Calculated properties

We ran DFT (PBEsol) on Cl interstitial in a metal–insulator–metal stack of amorphous HfO<sub>2</sub> with Ru(0001) electrodes (interface 1, 1.8 Å from the electrode's surface plane, 10.5×10¹³ /cm²) (remark: one site in one model; only its sign was checked against measurements) and found that its ΔΦ<sub>e</sub>, positive for increasing effective work function is 0.02 eV. We ran rev-vdW-DF2 on the band of the antisymmetric C-H stretch of CH3 bonded to Si (the higher in wavenumber of 2 such; 2 modes per cell) at the reacting site after the step SiMe3(NMe2) → SiMe3* + NMe2* on bare Al(111) (1.1 nm² cell) (remark: not checked against measurements; the product may have lower forms) and found that its infrared intensity per cell for polarization perpendicular to the surface is 0.5 km/mol. When the fluorine-hafnium pair (F<sub>O</sub>–Hf<sub>Al</sub>) in alpha-aluminum(III) oxide (charge state 0) is calculated with DFT (r2SCAN) (remark: such values missed their lab check), the O 1s XPS binding energy shift from the pristine host (initial-state approximation, one atom 2.1 Å away from the defect center) is 0.07 eV, the O 1s XPS binding energy shift from the pristine host (initial-state approximation, one atom 2.2 Å away from the defect center) is -0.15 eV, the O 1s XPS binding energy shift from the pristine host (initial-state approximation, one atom 2.5 Å away from the defect center) is -0.73 eV, the O 1s XPS binding energy shift from the pristine host (initial-state approximation, one atom 2.6 Å away from the defect center) is -0.73 eV, the O 1s XPS binding energy shift from the pristine host (initial-state approximation, one atom 2.7 Å away from the defect center) is -0.14 eV and the O 1s XPS binding energy shift from the pristine host (initial-state approximation, one atom 3.0 Å away from the defect center) is 0.16 eV. We ran HSE06 on r2SCAN+rVV10 geometries on 2H-WSe<sub>2</sub> (space group P63/mmc) doped with 2.0×10²¹ cm⁻³ oxygen occupying 6.25% of the selenium sites (non-SOC calculation, bulk layered phase, ordered array of charge-neutral dopants, undoped lattice constants from r2SCAN+rVV10) (remark: not checked against measurements) and found that its cell volume times rms matrix element of the dopant potential between conduction states separated by 1.10 Å⁻¹ and lying 0.03 eV from the band edge is 31 eV Å³. We ran rev-vdW-DF2 on the reaction Al(CH3CH(CH2)CH3)2Cl* → Al(CH3CH(CH2)CH3)Cl* + CH3CH(CH2)CH3* on Al/Cu-terminated η2-CuAl(001) (axes b < c < a) (remark: this method puts whole depositions too far uphill) and found that its ΔE<sub>r</sub> (each adsorbed species calculated separately) is -0.17 eV. When wurtzite Zn0.67Mg0.33O with Ga on 4.17% of the cation sites and compensating vacancies on 2.08% of the cation sites (stress-free, one quasi-random Zn29Mg16Ga2O48 cell, uniform polarization reversal through the layered hexagonal structure) is calculated with DFT (LDA) (remark: not checked against measurements), the polarisation switching barrier is 41.2 meV per formula unit and the energy difference between the reversed and initial states at fixed dopant positions is -1.6 meV per formula unit. When the aluminum-aluminum pair (Al<sub>Y</sub>–Al<sub>Y</sub>) in cubic yttrium sesquioxide (ground-state configuration in each charge state) is calculated with DFT (r2SCAN) (remark: not checked against measurements), the defect relaxation volume for q = 0 is -25.8 Å^3, the minimum dE_f/dε over defect orientations for biaxial tensile strain in the (001) plane, charge state 0 is 177 meV/%, the (dE_f/dε_∥)_max over orientations, (001) biaxial strain, tension positive, q = 0 is 336 meV/%, the minimum ∂E<sub>form</sub>/∂ε over orientations, uniaxial tension along [110] with lateral relaxation, charge state 0 is 31 meV/% and the maximum ∂E<sub>form</sub>/∂ε over orientations, uniaxial tension along [110] with lateral relaxation, charge state 0 is 188 meV/%. When Fe on Si's site in Pd2Si (P-62m) (the lowest of the inequivalent sites) is calculated with PBEsol on r2SCAN geometries (remark: not checked against measurements), the solution energy of Fe relative to bulk Fe and bulk Si is 2.55 eV. We ran RPBE on r2SCAN geometries on a zinc dopant on a nitrogen site in tantalum heminitride (P-31m, #162) (lowest-energy inequivalent site, rich limits bounded by the elemental phases or spontaneous vacancy formation, competing compounds not considered) (remark: not checked against measurements) and found that its solution energy of Zn under Ta-rich conditions, relative to bulk Zn is 3.77 eV and its solution energy of Zn under N-rich conditions, relative to bulk Zn is 6.12 eV. When the first transition state in the aqueous cleavage of the Si-Si bond of SiH3-SiH3 (a cluster model of silicon) by water (6 further explicit waters, in pure water, associative path; at this point: Si-O forms and 2 H transfers) is calculated with ωB97M-V/SMD//B3LYP-D4, the Si-Si WBO (bond to leaving group) is 0.99, the charge of the central Si in Knizia's intrinsic atomic orbital scheme is 0.46 e, the net atomic charge of the leaving Si from IAO population analysis is 0.36 e and the Wiberg index for the partially formed Si-O bond is 0.20. We ran DFT (r2SCAN) on a-In-Ga-Zn-O (In:Ga:Zn = 1:3:2) containing an F_i defect (site where it relaxes to a fluoride ion in the -1 charge state, F coordinated to Zn (1.95 Å) and Ga (1.98 Å), Fermi level at the CBM, relative to ½F<sub>2</sub>) (remark: a learned potential made the glass; not checked against measurements; one site in one model) and found that its defect formation energy, q = -1 is -3.44 eV. We ran r2SCAN ΔSCF on r2SCAN+rVV10 geometries on an O atom (bonded to C and Al; accepting 2 H bonds from O) of intact adsorbed AlMe2(OiPr) on 4H-SiC(0001) surface whose top silicon atoms each carry one chemisorbed OH (adsorbed at an areal density of 1.02/nm²) (remark: its lab check passed, but had no case like this; an idealized termination) and found that its O 1s binding energy (referenced to the vacuum level of the adsorbate-free surface, calibrated to one measured line) is 536.15 eV. We ran G0W0@ωB97X-D3(BJ)//ωB97X-D3(BJ) on gaseous Se(vinyl)Cl (name: chloro(vinyl)selenium) and found that its negative of the energy of occupied level 1 relative to vacuum, counted from the highest, degenerate levels grouped is 8.7 eV, its negative of the energy of occupied level 2 relative to vacuum, counted from the highest, degenerate levels grouped is 11.3 eV, its negative of the energy of occupied level 3 relative to vacuum, counted from the highest, degenerate levels grouped is 11.5 eV, its negative of the energy of occupied level 4 relative to vacuum, counted from the highest, degenerate levels grouped is 12.8 eV, its negative of the energy of occupied level 5 relative to vacuum, counted from the highest, degenerate levels grouped is 12.9 eV and its negative of the energy of occupied level 6 relative to vacuum, counted from the highest, degenerate levels grouped is 13.4 eV. We ran PBEsol ΔSCF on r2SCAN+rVV10 geometries on a C atom (bonded to 3 H and Si; one of 3 alike) of intact adsorbed SiMe3(OMe) on hydroxylated monoclinic ZrO<sub>2</sub>(-111) surface (4.5 bridging OH/nm²) (adsorbed at an areal density of 0.75/nm²) (remark: not checked against measurements; a bond of the surface opens) and found that its core-level C 1s binding-energy shift relative to C bonded to 3 H and Si in gaseous SiMe3(OMe) is -0.29 eV. We ran r2SCAN+rVV10 on an O vacancy near the interface of amorphous HfO<sub>2</sub> on monolayer WSe<sub>2</sub> (in a-HfO<sub>2</sub>, 3.2 Å from interface 1, site bonded to 3 Hf, E<sub>F</sub> at the monolayer WSe<sub>2</sub> VBM, referenced to molecular O<sub>2</sub>) (remark: one site in one model; the defect moves or rebonds away from this site; not checked against measurements) and found that its formation energy (q = +1) is 4.66 eV and its formation energy (q = 0) is 6.08 eV. We ran DFT (r2SCAN) on Si_Zn-doped MgZnO<sub>2</sub> (Pmc21) at 6.25% site fraction, 1.3×10²¹ Si/cm³ (atomically ordered alloy, neutral dopants on a regular lattice, r2SCAN cell of the dopant-free crystal, SOC off) (remark: not checked against measurements) and found that its doped-to-undoped band velocity ratio at the Fermi surface, corrected for supercell band folding is 0.99, its spectral weight retained by the unfolded band at E<sub>F</sub> is 94 %, its Si band character at E<sub>F</sub> is 0.8 % and its projected weight of the undoped band on the atom to be replaced, at the Fermi surface is 1.8 %. We ran DFT (r2SCAN) on an O atom (of a hydroxyl; neighbours Zn at 2.11 Å (which has 5 O), In at 2.15 Å (5 O); H at 0.968 Å; 0.97 Å from the defect) at interstitial H (charge -1; as a hydroxyl; nearest metals In at 2.7 Å, Zn at 2.7 Å, Ga at 2.8 Å, Zn at 2.8 Å and Zn at 3.3 Å) in non-crystalline In–Ga–Zn oxide with [In]:[Ga]:[Zn] = 5:1:6 (remark: not checked against measurements; a learned potential made the glass; it may ionize in a larger cell; metals trap two of the electrons, and in HSE06 such forms are almost never as stable as charge +1; without the cell's charged background, about 0.2 eV higher per unit of positive charge; with the core hole its sign may differ) and found that its O 1s BE shift (initial state only) vs. mean O BE of the defect-free film is -0.50 eV and its ΔE<sub>B</sub>(O 1s, initial state) with respect to the same site in the defect-free cell is -0.23 eV. We ran r2SCAN with half a core hole on an O atom (neighbours Ga at 1.81 Å (which has 4 O), In at 2.06 Å (5 O), In at 2.11 Å (6 O); 2.13 Å from the defect) at an O vacancy (charge +2; the missing O was bonded to 1 In, 1 Ga and 1 Zn; nearest metals Ga at 2.4 Å, In at 2.5 Å, Zn at 2.6 Å, Ga at 2.8 Å and Zn at 3.3 Å) in a-InGaZnO<sub>4</sub> at a low density of 5.24 g/cm³ (remark: such values missed their lab check; a learned potential made the glass) and found that its oxygen K-edge absorption threshold shift ΔE relative to the same atom in the absence of the defect is 0.66 eV and its O K-edge absorption centroid shift relative to the same atom without the defect is 0.06 eV. When the Si adatom on the terminating Si layer of C11b-phase WSi<sub>2</sub>(112) (outermost atoms shifted to the lowest-energy configuration found without enlarging the as-cut cell) is calculated with RPBE + transition-state theory with r2SCAN vibrations (remark: the same calculation in r2SCAN missed its lab check on pure metals' adatoms; this form of the face wouldn't be stable in equilibrium), the lg D<sub>defect</sub> (D in cm²/s, 300 °C, along [11-1]) is -8.9. When a shorted capacitor of wurtzite Al0.67Sc0.33N (0001) between Ti-ended TiN(111) electrodes (8 cation planes thick, ordered alloy with zigzag chains of the rarer cation, rock-salt TiN strained to fit the film, single domain, with Al in place of the metal of the electrode's first plane at its top interface, at the bottom electrode) is calculated with PBEsol on r2SCAN+rVV10 geometries (remark: the same calculation in r2SCAN+rVV10 missed its lab check; the electrode is strained by up to 5.6%; an interface reacted; includes any change in the interface's bonding), the change in electron Schottky barrier height on polarization reversal (P away from minus toward the electrode) is -0.95 eV. We ran DFT (r2SCAN) on Y migration by the vacancy mechanism in TiC (Fm-3m) (on Ti's site, paired with a vacancy of Ti) and found that its Q<sub>Bader</sub>(Y), lowest-energy state is 1.67 e, its μ(Y) in the lowest-energy state is 0 μ_B, its ΔV<sub>rel</sub> (ground state) is 7.9 Å^3 and its nearest yttrium-carbon separation in the lowest-energy state is 2.30 Å. When the oxygen-tantalum pair (O<sub>Se</sub>–Ta<sub>W</sub>) in 2H-tungsten(IV) selenide (2H polytype, at the measured lattice, charge -1, atom: W with 1 O at 2.07 Å and 5 Se at 2.52 to 2.54 Å, 2.1 Å from the defect) is calculated with HSE06 ΔSCF on r2SCAN geometries (remark: such values missed their lab check, which had only other elements), the W 4f core-level binding energy shift from the defect-free crystal is -0.18 eV. We ran transition-state theory on HSE06-D3(BJ)//r2SCAN+rVV10 with a CCSD(T) cluster correction on the etch step (*O)SiF2(CH3) + HCl(g) → *OH + SiClF2(CH3)(g) (HCl breaking the last Si-O back bond) on α-cristobalite SiO<sub>2</sub>(101) surface with 4.9 single silanols/nm² (in-plane cell area of 1.63 nm²) (remark: r2SCAN+rVV10 missed its lab check on barriers) and found that its log10 reaction rate (s⁻¹ per free site, from gas, 1 Torr, 25 °C) is -18.2, its log10 reaction rate (s⁻¹ per free site, from gas, 1 Torr, 250 °C) is -9.6, its log10 reaction rate (s⁻¹ per free site, from gas, 1 Torr, 600 °C) is -5.0, its log₁₀ of the surface reaction rate constant k (s⁻¹) from the adsorbed state at 25 °C is -13.4, its log₁₀ of the surface reaction rate constant k (s⁻¹) from the adsorbed state at 250 °C is -2.7 and its log₁₀ of the surface reaction rate constant k (s⁻¹) from the adsorbed state at 600 °C is 3.0. We ran DD-PBE0 on HSE06 geometries on the sodium-vacancy pair (Na<sub>Zn</sub>–V<sub>O</sub>) in B4 zinc monoxide (charge 0, spin 1/2, about Cs symmetry, nucleus: O with 4 Zn at 1.94 to 2.00 Å, 1.94 Å from the atom with the most spin, mean of 2 alike) (remark: this charge is never the stable one) and found that its isotropic ¹⁷O HFCC is -17.8 MHz, its A<sub>dip</sub>(¹⁷O) (A∥ = A<sub>iso</sub> + 2A_dip) is -3.53 MHz, its electric quadrupole interaction constant eQV_zz/h of O-17 is -0.98 MHz and its N↑ − N↓ in the atom's Voronoi cell is 0.024 electrons. When Zn on In's site in bixbyite In2O3 (Ia-3) (C2-symmetric In site, charge +3, 2 unpaired electrons, no free-carrier scattering) is calculated with HSE06 (partly with r2SCAN force constants) + T-matrix and Boltzmann transport (remark: the same calculation in r2SCAN missed its lab check on dopants that give free carriers; the defect's scattering is probably a little low; leaves out scattering by the defect's spin or reorientation; rough, as it's largely extrapolated to long waves; rough, as an atom is too loosely held to be harmonic), the lattice thermal conductivity at 300 K for a defect concentration of 1 × 10²¹ cm⁻³ is 4.29 W/(m·K). When an O atom (bonded to 1 Ga and 3 Zn; 3.34 Å from the defect) at an O vacancy (charge +2; the missing O was bonded to 1 Ga and 3 Zn; nearest metals Zn at 2.0 Å, Zn at 2.5 Å, Zn at 2.8 Å, Zn at 2.8 Å and Ga at 3.0 Å) in non-crystalline In–Ga–Zn oxide with [In]:[Ga]:[Zn] = 1:3:6 is calculated with LAK on r2SCAN geometries (remark: such values missed their lab check; a learned potential made the glass; includes a lasting rearrangement of the glass; the sign means little, as η is near 1), the C_Q(¹⁷O) is -2.15 MHz. When the etch step *GaBr + HBr(g) → *GaBr-Br + H (on 1 Sb), where Br is shared with Ga (HBr splitting its H-Br bond; once the site has reacted with 1 HBr) on bare GaSb(110) (1.58 nm² cell) is calculated with r2SCAN+rVV10 (remark: not checked against measurements; a barrierless path may exist; a higher saddle may lie on the way; the molecule first splits at other atoms; the saddle covers only a later part of the step; the saddle covers only part of the step), the reverse activation barrier is 0.15 eV. When gaseous SbCl2(NHMe) (name: dichloro(methylamido)antimony) is calculated with G0W0@ωB97X-D3(BJ)//ωB97X-D3(BJ) (remark: not checked against measurements), the negative of the energy of occupied level 14 relative to vacuum, counted from the highest, degenerate levels grouped is 25.1 eV and the negative of the energy of occupied level 15 relative to vacuum, counted from the highest, degenerate levels grouped is 27.6 eV. When interstitial S in Ti5Si3 (P63/mcm) (most stable site, S next to 6 Ti) is calculated with DFT (r2SCAN) (remark: rough, from a coarse k-mesh), the V<sub>rel</sub> is 9.4 Å^3. When iPrOH adsorbed on Ge(100)-(2×1), with one OH and one H on each dimer, and every OH on the same side of the row (non-dissociative adsorption, θ = 0.78 nm⁻²) is calculated with r2SCAN+rVV10 (remark: not checked against measurements), the E<sub>ads</sub> (negative for stable adsorption) is -0.86 eV. When CH<sub>3</sub>CHNCH<sub>3</sub>* → CH<sub>3</sub>CNCH<sub>3</sub>* + H* on the Al-terminated Ni<sub>2</sub>Al<sub>3</sub>(10-11) surface is calculated with rev-vdW-DF2, the carbon-hydrogen distance in the activated complex (bond being broken) is 1.55 Å, the rigid-slab imaginary frequency at the first-order saddle point, given as a positive number is 715 cm⁻¹, the net charge on the adsorbate at the saddle point (Bader partitioning) is -1.53 e and the ΔE<sub>ZPE</sub>‡ for the forward reaction is -0.15 eV. We ran DFT (r2SCAN) on an O atom (bonded to 1 In and 2 Ga; 2.91 Å from the defect) at an O vacancy holding one H (charge -1; as H on metal; the missing O was bonded to 1 In and 3 Ga; nearest metals Ga at 1.7 Å, Ga at 1.9 Å, Ga at 2.2 Å, In at 2.5 Å and Ga at 3.4 Å) in amorphous In-Ga-O with In:Ga = 1:2 (remark: such values missed their lab check; a learned potential made the glass; it may ionize in a larger cell; metals trap two of the electrons, and in HSE06 such forms are almost never as stable as charge +1; the sign means little, as η is near 1) and found that its C_Q(¹⁷O) is 4.73 MHz and its quadrupolar asymmetry is 0.93.